First-principles data

1. beta-Si3N4, carbon-for-silicon substitution, spin magnetic moments of 1 and 0 μB in charge states -1 and -2, respectively: r2SCAN (remark: one charge is never the lowest (negative U); from an extrapolated curve; such barriers missed their lab check, and real ones can be far lower) classical barrier to hole trapping by the defect in charge state -2, from configuration-coordinate curves 0.63 eV
2. monoclinic ZrO2 in P21/c, Cd on Zr's site, net spin 1 μB at charge +1 and 0 μB at charge 0: r2SCAN (remark: the same atoms are lower as another defect; such barriers missed their lab check, and real ones can be far lower) classical electron trapping barrier from configuration-coordinate potential energy curves, defect charge +1 before capture 1.91 eV
3. monoclinic HfO2 in P2_1/c, vacancy–tungsten defect pair (V_O–W_Hf), O sublattice position coordinated by 4 Hf atoms, mean separation 2.20 Å, total spin magnetization 2 μB (charge state +2), 1 μB (charge state +1), metastable state of the +2 defect: HSE06 (remark: the host also self-traps holes; such barriers missed their lab check, and real ones can be far lower) classical barrier to hole trapping by the defect in charge state +1, from configuration-coordinate curves 1.14 eV, activation barrier for capture of a hole at charge +1, Marcus model 0.91 eV
4. hexagonal La2O3 in P-3m1, chromium-for-lanthanum substitution, spin magnetic moments of 0 and 1 μB in charge states +3 and +2, respectively: HSE06 (remark: the host also self-traps holes; such barriers missed their lab check, and real ones can be far lower) classical barrier to hole trapping by the defect in charge state +2, from configuration-coordinate curves 0.01 eV, activation barrier for capture of a hole at charge +2, Marcus model 0.01 eV
5. GaAs, iron interstitial defect, total spin moment of 4 μB in the +2 charge state and 3 μB in the +1 charge state, with a metastable structure in the +1 charge state: DD-r²SCAN (remark: from an extrapolated curve; such barriers missed their lab check, and real ones can be far lower) classical electron trapping barrier from configuration-coordinate potential energy curves, defect charge +2 before capture 1.24 eV, classical barrier to hole trapping by the defect in charge state +1, from configuration-coordinate curves 0.05 eV
6. alpha-Al2O3 in R-3c, aluminum self-interstitial, total spin moment of 1 μB in the 0 charge state and 0 μB in the -1 charge state, with a metastable structure in the -1 charge state: r2SCAN (remark: the carrier changes its orbital on the way; such barriers missed their lab check, and real ones can be far lower) classical electron trapping barrier from configuration-coordinate potential energy curves, defect charge 0 before capture 0.23 eV
7. alpha-quartz SiO2 in P3221, B on Si's site next to Ge on Si's site, net spin 1 μB at charge -2 and 0 μB at charge -3, in a metastable form at charge -3: HSE06 (remark: one charge is never the lowest (negative U); the pair isn't bound at some charges; an unsure charge correction; one vibration describes it poorly; such barriers missed their lab check, and real ones can be far lower) classical electron trapping barrier from configuration-coordinate potential energy curves, defect charge -2 before capture 0.48 eV, Marcus barrier for conduction-band electron capture by the -2 charge state 0.22 eV
8. rhombohedral perovskite LaAlO3, tin-for-aluminum substitution, spin magnetic moments of 1 and 0 μB in charge states 0 and -1, respectively: HSE06 (remark: one charge is never the lowest (negative U); from an extrapolated curve; such barriers missed their lab check, and real ones can be far lower) classical electron trapping barrier from configuration-coordinate potential energy curves, defect charge 0 before capture 0.08 eV, Marcus barrier for conduction-band electron capture by the 0 charge state 0.07 eV, activation barrier for capture of a hole at charge -1, Marcus model 1.85 eV
9. diamond cubic Si in Fd-3m, N on Si's site next to Sn on Si's site, net spin 1 μB at charge 0 and 0 μB at charge -1: HSE06 (remark: such barriers missed their lab check, and real ones can be far lower) classical electron trapping barrier from configuration-coordinate potential energy curves, defect charge 0 before capture 0.00 eV, Marcus barrier for conduction-band electron capture by the 0 charge state 0.00 eV, activation barrier for capture of a hole at charge -1, Marcus model 0.59 eV
10. bixbyite In2O3, iridium-for-indium substitution, In site in a shell of 6 O, mean radius 2.18 Å, charge states +1 and 0 with net moments of 1 μB and 0 μB respectively: HISS (remark: the carrier changes its orbital on the way; such barriers missed their lab check, and real ones can be far lower) classical electron trapping barrier from configuration-coordinate potential energy curves, defect charge +1 before capture 0.01 eV, Marcus barrier for conduction-band electron capture by the +1 charge state 0.01 eV
11. GaN, magnesium–lithium defect pair (Mg_Ga–Li_Ga), spin magnetic moments of 1 and 0 μB in charge states -2 and -3, respectively: HISS (remark: the pair isn't bound at some charges; such barriers missed their lab check, and real ones can be far lower) classical electron trapping barrier from configuration-coordinate potential energy curves, defect charge -2 before capture 0.15 eV, Marcus barrier for conduction-band electron capture by the -2 charge state 0.17 eV, activation barrier for capture of a hole at charge -3, Marcus model 0.74 eV
12. β-Ga2O3 in C2/m, K on Ga's site, on the Ga site with 6 O neighbours at a mean 2.00 Å, net spin 0 μB at charge 0 and 1 μB at charge -1: DD-r²SCAN (remark: a lower electronic state was found; one charge is never the lowest (negative U); one vibration describes it poorly; the host also self-traps holes; such barriers missed their lab check, and real ones can be far lower) classical barrier to hole trapping by the defect in charge state -1, from configuration-coordinate curves 0.42 eV
13. C-type Y2O3, cobalt-for-yttrium substitution, Y site in a shell of 6 O, mean radius 2.28 Å, charge states 0 and -1 with net moments of 4 μB and 3 μB respectively: r2SCAN (remark: the carrier changes its orbital on the way; a real capture probably passes through an excited state; such barriers missed their lab check, and real ones can be far lower) classical electron trapping barrier from configuration-coordinate potential energy curves, defect charge 0 before capture 0.91 eV, Marcus barrier for conduction-band electron capture by the 0 charge state 0.93 eV
14. HfZrO4 in Pc, vacancy–magnesium defect pair (V_O–Mg_Hf), on the O sublattice with 2 Hf and 1 Zr neighbours, average bond length 2.11 Å, total magnetization 1 μB for q = +1 and 0 μB for q = 0: DD-r²SCAN (remark: one charge is never the lowest (negative U); the host also self-traps holes; from an extrapolated curve; such barriers missed their lab check, and real ones can be far lower) classical barrier to hole trapping by the defect in charge state 0, from configuration-coordinate curves 0.01 eV, activation barrier for capture of a hole at charge 0, Marcus model 0.01 eV
15. sinoite (Si2N2O), oxygen-on-nitrogen antisite defect, total spin moment of 1 μB in the 0 charge state and 0 μB in the -1 charge state, with a metastable structure in the -1 charge state: HSE06 (remark: one charge is never the lowest (negative U); such barriers missed their lab check, and real ones can be far lower) classical electron trapping barrier from configuration-coordinate potential energy curves, defect charge 0 before capture 0.08 eV, Marcus barrier for conduction-band electron capture by the 0 charge state 0.07 eV, classical barrier to hole trapping by the defect in charge state -1, from configuration-coordinate curves 2.13 eV, activation barrier for capture of a hole at charge -1, Marcus model 1.49 eV
16. 4H-SiC in P63mc, vanadium (V, which isn't a vacancy) on Si's site next to a vacancy of Si, on the hexagonal site of Si and the quasi-cubic site of Si, net spin 1 μB at charge -2 and 0 μB at charge -3: DD-r²SCAN (remark: the spin is unsure; may be a broken-symmetry spin state; such barriers missed their lab check, and real ones can be far lower) classical electron trapping barrier from configuration-coordinate potential energy curves, defect charge -2 before capture 0.09 eV, Marcus barrier for conduction-band electron capture by the -2 charge state 0.09 eV
17. AlN, vacancy–beryllium defect pair (V_N–Be_Al), spin magnetic moments of 0 and 1 μB in charge states +2 and +1, respectively: HSE06 (remark: such barriers missed their lab check, and real ones can be far lower) classical electron trapping barrier from configuration-coordinate potential energy curves, defect charge +2 before capture 2.43 eV, Marcus barrier for conduction-band electron capture by the +2 charge state 1.40 eV, classical barrier to hole trapping by the defect in charge state +1, from configuration-coordinate curves 0.03 eV, activation barrier for capture of a hole at charge +1, Marcus model 0.02 eV
18. MgO, germanium-for-magnesium substitution, spin magnetic moments of 0 and 1 μB in charge states +2 and +1, respectively: HSE06 (remark: one charge is never the lowest (negative U); such barriers missed their lab check, and real ones can be far lower) classical barrier to hole trapping by the defect in charge state +1, from configuration-coordinate curves 0.93 eV
19. InGaZnO4 in P2/m, vacancy–gallium defect pair (V_In–Ga_Zn), cation-ordered structure, In site coordinated by 6 O, average distance 2.19 Å, total magnetic moment 1 μB for q = +1 and 2 μB for q = 0, metastable configuration for q = +1: HISS (remark: may be a broken-symmetry spin state; one charge is never the lowest (negative U); the same atoms are lower as another defect; such barriers missed their lab check, and real ones can be far lower) classical barrier to hole trapping by the defect in charge state 0, from configuration-coordinate curves 0.02 eV, activation barrier for capture of a hole at charge 0, Marcus model 0.02 eV
20. C in Fd-3m, vacancy–magnesium defect pair (V_C–Mg_C), spin magnetic moments of 2 and 1 μB in charge states -2 and -3, respectively: HISS (remark: an unsure charge correction; from an extrapolated curve; such barriers missed their lab check, and real ones can be far lower) classical electron trapping barrier from configuration-coordinate potential energy curves, defect charge -2 before capture 2.15 eV
21. cubic Sc2O3 in Ia-3, Zr on Sc's site, on the Sc site with 6 O neighbours at a mean 2.12 Å, net spin 0 μB at charge +1 and 1 μB at charge 0: DD-r²SCAN (remark: one charge is never the lowest (negative U); from an extrapolated curve; such barriers missed their lab check, and real ones can be far lower) classical electron trapping barrier from configuration-coordinate potential energy curves, defect charge +1 before capture 0.02 eV, Marcus barrier for conduction-band electron capture by the +1 charge state 0.03 eV
22. rutile GeO2, cadmium-for-germanium substitution, spin magnetic moments of 1 and 0 μB in charge states -1 and -2, respectively: HISS (remark: such barriers missed their lab check, and real ones can be far lower) classical electron trapping barrier from configuration-coordinate potential energy curves, defect charge -1 before capture 1.44 eV, Marcus barrier for conduction-band electron capture by the -1 charge state 1.80 eV, activation barrier for capture of a hole at charge -2, Marcus model 0.24 eV
23. Ge, oxygen–vacancy defect pair (O_i–V_Ge), spin magnetic moments of 0 and 1 μB in charge states 0 and -1, respectively: HSE06 (remark: from an extrapolated curve; such barriers missed their lab check, and real ones can be far lower) classical electron trapping barrier from configuration-coordinate potential energy curves, defect charge 0 before capture 0.31 eV, classical barrier to hole trapping by the defect in charge state -1, from configuration-coordinate curves 0.12 eV
24. CuAu-I ordered InGaAs2 in P-4m2, Pd on Ga's site, net spin 1 μB at charge 0 and 0 μB at charge -1: HISS (remark: such barriers missed their lab check, and real ones can be far lower) classical electron trapping barrier from configuration-coordinate potential energy curves, defect charge 0 before capture 0.76 eV, Marcus barrier for conduction-band electron capture by the 0 charge state 0.19 eV, activation barrier for capture of a hole at charge -1, Marcus model 0.12 eV